compound, symmetry, system, theory, remark, result
"Si0.5Ge0.5(100), with OH on each dimer's Si and H on its Ge, on alternate sides of the row", -, "band of the bend of GeH bonded to Ge and two Si (2 modes per cell) at the reacting site after the step O-H* + SiMe3(NMe2) → O-SiMe3* + HNMe2, 1.2 nm² cell", rev-vdW-DF2, one random arrangement of the alloy; the product may have lower forms, harmonic wavenumber (intensity-weighted mean) 548 cm-1
4H-SiC, P63mc, "S on C's site next to Si on C's site, 4H polytype, charge +2, C1 symmetry, local vibrational mode: the highest of 3, in a phonon gap", HSE06 at r2SCAN's lattice, "its lab check passed, but had no case like this", harmonic wavenumber 691 cm-1
ZnO, -, "complex formed by Zn-site Ag and an O vacancy, in its lowest form at each charge", HSEsol, not checked against measurements, transition level above valence band (+1/-1) 1.55 eV; pressure coefficient of the transition level's height above the valence band (+1/-1) -49 meV/GPa; pressure coefficient of the transition level's depth below the conduction band (+1/-1) 64 meV/GPa
bond-breaking step MoOCl4* → MoCl4* + oxygen adatom on molybdenum (321) with a preadsorbed CO density of 7.2 nm⁻², -, 1.11 nm² cell, rev-vdW-DF2, "the saddle has no imaginary mode on a rigid slab; the layer rearranges into a higher form than its reference, and a lower one may exist; further bonds break past the saddle", Mo-O distance in the transition state (breaking bond) 2.68 Å; net Bader charge on the adsorbate in the transition state -2.00 e; zero-point correction to the forward barrier -0.01 eV